First-principles data

hybrid DFT (HSE06) run on ordered Mo₀.₅W₀.₅O₃ (P4mm) (remark: doubtful: it includes the strain energy of another functional's geometry) finished: energy of mixing from WO3 and MoO3 in the P4/nmm structure = 4.003 meV/atom